Calculated properties

Ni3AgSn3 [Cm], on the lattice of Ni3CuSn3 by DFT-LDA => computed band gap 0.00 eV
tetragonal CdSiP2 [#122], (001)-plane biaxial strain: +1.5% by HSE => computed band gap 1.88 eV; vs expt.: CdSiP2 (chalcopyrite, I-42d): band gap 2.21 eV (300 K, pseudodirect, undoped)
monoclinic MgCdZn2TeSe3 [#6] by r2SCAN50 => computed band gap 3.75 eV
triclinic C8H10N2O6 [#1], +2.4% uniaxial deformation along [100] by PBEsol+D3(BJ) => computed band gap 2.61 eV
Fe5Ni6Al [Immm] by TM => computed band gap 0.00 eV
orthorhombic Co6CuAg [#25], at 7.5 GPa by HSE => computed band gap 0.00 eV
tetragonal IrAgNi2Al4 [#107] by SCAN => computed band gap 0.00 eV
MgAgCl3 [R-3] by HSE => computed band gap 4.56 eV
tetragonal Sn4GeSe5 [#79] by MS0 => computed band gap 0.53 eV
TiAuZn2 [P4/mmm] by DFT-LDA => computed band gap 0.00 eV
trigonal Mg2BeCd3Te6 [#156], (0001)-plane biaxial strain: -0.5% by TASK => computed band gap 2.41 eV
triclinic Zn5HgS6 [#1], in the Zn5HgSe6 lattice by HSE => computed band gap 2.28 eV
Ta3TiMn8In4 [Pm-3m] by PBEsol+SOC (remark: doubtful) => computed band gap 0.00 eV
cubic NaBiTa2O6 [#225] by HSEsol => computed band gap 0.00 eV
trigonal Ga7AlTeSe7 [#156], at 4 GPa by PBEsol+D3 => computed band gap 0.55 eV
triclinic C10H16O5 [#1], at 1 GPa by rVV10 => computed band gap 5.29 eV
rhombohedral RuCoNi2Si8 [#166], at 6 GPa by HISS => computed band gap 0.00 eV
monoclinic CaTl2I4 [#12] by HSEsol => computed band gap 3.58 eV
trigonal HfZr3STe7 [#156], at 1.5 GPa by r2SCAN+D3(BJ) => computed band gap 0.00 eV
Hf2MnPt9 [P4/mmm], no spin by AM05 => computed band gap 0.00 eV
trigonal Pb3TaZr2O9 [#164], in the Pb3TaTi2O9 lattice by MVS => computed band gap 0.00 eV
cubic CsPbF3 by HSE06@PBE => computed band gap 3.75 eV
trigonal PdNi6Si4 [#156] by r²SCAN => computed band gap 0.00 eV
RbSrCl3 [R-3] by evGW0@r2SCAN => computed band gap 8.33 eV